When Ca3Y3MgS8 [R-3m] is calculated with r2SCAN meta-GGA, the bulk modulus B0 is 68 GPa.
When trigonal CoSb2O6 [P-31m, trigonal] is calculated with r2SCAN+U, the bulk-to-shear modulus ratio is 2.19, the longitudinal speed of sound is 6.05 km s⁻¹, the transverse elastic wave velocity vt is 3.22 km s⁻¹, the vm is 3.60 km s⁻¹, the Debye temp. is 473 K and the κ_min is 1.4 W/m-K.
When bilayer manganite Mn2LaSr2O7 is calculated with r2SCAN+U, the CIELAB lightness L* is 42, the a* coordinate in CIELAB color space is 5, the b* value is 2 and the C* is 5.
We ran r2SCAN meta-GGA on monoclinic PtPdSi2 [P21/m, monoclinic] and found that its minimum palladium–silicon bond distance d_min is 2.42 Å and its minimum platinum–silicon bond distance d_min is 2.43 Å.
When TaVW3 [Cmcm] is calculated with r2SCAN meta-GGA, the spectral extent of optical hyperbolicity is 0.00 eV and the ⟨ε2^inter⟩ (800–2500 nm) is 36.
We ran r2SCAN meta-GGA on tetragonal Ag2LiPSe4 [I-4, tetragonal] and found that its mean atomic volume is 24.2 Å³ per atom.
When C26H38N4O8P2 [P-1] is calculated with r2SCAN+rVV10, the electric field gradient Vzz at P is 4.32 ×10²¹ V/m² and the EFG asymmetry parameter η at the P site is 0.41.
We ran r2SCAN+U on monoclinic EuCrP2O8 [C2/c, monoclinic] and found that its Eu 5d PDOS at EF (states/eV/Eu atom) is 0.025, its Eu 4f PDOS at EF (states/eV/Eu atom) is 3.72, its Cr 3d PDOS at EF (states/eV/Cr atom) is 0.52, its P 3p PDOS at EF (states/eV/P atom) is 0.006 and its O 2p PDOS at EF (states/eV/O atom) is 0.11.
We ran r2SCAN meta-GGA on Sc3ZrIr4 [R-3m] and found that its total magnetic moment per atom is 0.11 μ_B/atom.
We ran r2SCAN meta-GGA on Mn5Co6Ru [Cmmm] and found that its theoretical energy gap is 0.00 eV.
We ran HSE06 hybrid DFT on monoclinic Pa2CuTl2S6 [C2/m, monoclinic] and found that its magnitude of the largest Pa magnetic moment within atomic spheres is 0.44 μB.
We ran r2SCAN meta-GGA on rhombohedral Ga4Cu2NiSr [R-3m, rhombohedral] and found that its unscreened Drude plasma energy is 5.45 eV, its smallest eigenvalue of the unscreened plasma frequency tensor is 1.81 eV, its energy of the lowest plasmon mode is 13.36 eV, its −ε1/ε2 at 633 nm is 0.31, its total solar absorptance of an opaque surface is 38 % and its light transmittance τv of a 10 nm layer is 36 %.